Computed values

PBEsol run on Ti7Cu3Al4 (space group P4mm) finished: E_form = -0.28 eV/atom
r2SCAN run on Mg3Zn2CdS3Se3 (space group Cm) finished: E_form = -1.20 eV/atom